| Formula | Symmetry | Theory | Mean linear thermal expansion at 300 K in the full quasi-harmonic approximation by r2SCAN+U [10⁻⁶/K] | Share of the positive part of the expansion at 300 K that modes with a negative Grüneisen parameter cancel, by r2SCAN+U [%] | expt. |
|---|---|---|---|---|---|
| CuO | P42/m | r2SCAN+U | 7.0 | 0.00 | CuO (C2/c): linear thermal expansion coefficient 9.3 10⁻⁶/K (mean) |